1. hydroxylated (101) face of α-cristobalite SiO2 with 4.9 OH nm⁻² present as single silanols, band of the bend of CH bonded to two C and Ru (mixed with the C-C stretch of CH bonded to two C and Ru; the highest in wavenumber of 5 such; 2 modes per cell) at the reacting site before the step O-Ru(C5H5)* + H2O → O-Ru(OH)* + CpH (earlier: RuCp2 binds at O-H and loses Cp as CpH), lateral cell size 1.6 nm²: DFT (PBEsol) (remark: such values missed their lab check in r2SCAN+rVV10) ω_harm (intensity-weighted mean) 1378 1/cm